First-principles data

InScO3 [R3m] by SevenNet-0+D3(BJ) (machine-learned potential) => modulus of rigidity (Hill average) 52.99 GPa, polycrystalline Young's modulus (Hill) 143.4 GPa, elastic stiffness constant C11 262.5 GPa, elastic stiffness constant C12 177.2 GPa, elastic stiffness constant C13 91.22 GPa, elastic stiffness constant C33 239.7 GPa
WSSe, 2D sheet by HSE03 (remark: doubtful) => work function Φ 4.24 eV